DFT results

C-doped Cu Σ5 (210)[001] symmetric tilt grain boundary (fcc), one solute atom per 0.86 nm² / DFT (r2SCAN) (remark: this method missed its lab check) / E_seg,min (from a bulk Cu interstitial site, negative if bound) -0.82 eV